## BGa2N4Sc (#156)
rev-vdW-DF2 results
mean electron mass: 0.58 electron masses